First-principles data

TASK gives the F-decorated V_N near the interface between Si3N4 and the polar Al0.25Ga0.75N surfaces (cation-polar (0001) Al0.25Ga0.75N/Si3N4 interface #1, site 1.4 Å into Al0.25Ga0.75N) (remark: one site in one model; the same calculation in HSE06 missed its lab check) an Et − Ev (+2/0), Al0.25Ga0.75N of 2.53 eV.